DFT results

1. ZrMnGe2 (P4/nmm, tetragonal): DFT (PBEsol) magnetic moment 0.49 μB per atom
2. CoPt2Cu2 (R3m): DFT (r2SCAN) magnetic moment 0.43 μB per atom
3. ScFe4P2 (P4_2/mnm, tetragonal), (001)-oriented surface, film thickness 8.8 Å: DFT (PBEsol) magnetic moment 0.77 μB per atom
4. Cr2MnZnF8 (C2/m, monoclinic): DFT (r2SCAN) (remark: not the ground state) magnetic moment 1.08 μB per atom
5. CoPt3Al4 (Im-3m, cubic): r2SCAN+SOC magnetic moment 0.20 μB per atom
6. MoW5Fe2S8 (P1, triclinic): DFT (r2SCAN) magnetic moment 0.50 μB per atom
7. ReCr2O6 (P4_2/mnm, tetragonal), (100)-oriented surface, film thickness 9.0 Å: PBEsol+U magnetic moment 0.78 μB per atom
8. GdCu2In, (110) film, about 9 Å thick, with Ti for the outermost Gd: DFT (r2SCAN) magnetic moment 1.04 μB per atom
9. MnRhSb (F-43m, cubic): LAK magnetic moment 1.22 μB per atom; vs observed: saturation moment per atom 1.21 μB (C1_b half-Heusler)
10. Ho2CF2 (P-3m1, trigonal), (11-20)-oriented surface, film thickness 7.2 Å: DFT (PBEsol) magnetic moment 1.60 μB per atom
11. MnFe2Ni3 (C2/m, monoclinic), (100)-oriented surface, film thickness 11.1 Å: DFT (PBEsol) (remark: doubtful: the cells may be in different spin or electronic states, so their differences needn't come from the stated change) magnetic moment 1.19 μB per atom
12. MnCoNiSe3 (P2_1/m, monoclinic), free-standing 2D crystal, 2L: SOGGA (remark: doubtful) magnetic moment 0.17 μB per atom
13. W2Fe3P (P63/mmc), (10-10) surface, 4.1 Å film: DFT (r2SCAN) magnetic moment 1.25 μB per atom
14. Sr2FeO3Br (P4/nmm, tetragonal), free-standing 2D crystal, 2L: DFT-LDA magnetic moment 0.62 μB per atom
15. ScMn2Ga4 (I4/mmm): DFT (PBEsol) magnetic moment 0.50 μB per atom
16. Y2Ni2Se (R-3m, rhombohedral): hybrid DFT (HSE06) magnetic moment 0.12 μB per atom
17. MnCo8 (I4/mmm, tetragonal), (001)-oriented surface, film thickness 3.5 Å: DFT (PBEsol) magnetic moment 2.01 μB per atom
18. ZrVAg2Ga4 (P4mm, tetragonal): BEEF-vdW magnetic moment 0.19 μB per atom
19. PdNi5 (P-3m1, trigonal): MVS magnetic moment 0.70 μB per atom
20. VTeI (P2_1/m, monoclinic), free-standing 2D crystal, 2L: rev-vdW-DF2 magnetic moment 0.67 μB per atom
21. Li6Ce2BiAs3 (Cm, monoclinic): DFT (r2SCAN) magnetic moment 0.16 μB per atom
22. RuCo2Ni2Al5 (P4mm): WC magnetic moment 0.03 μB per atom
23. LaNiSi2, thin (11-20)-oriented layer, roughly 8 angstroms thick, using the ordered phase's crystallographic axes, outermost lanthanum atoms replaced by cerium: DFT (PBEsol) magnetic moment 0.10 μB per atom
24. Co6Ni3Cu (Amm2, orthorhombic), (110)-oriented surface, film thickness 7.6 Å: HSEsol magnetic moment 1.48 μB per atom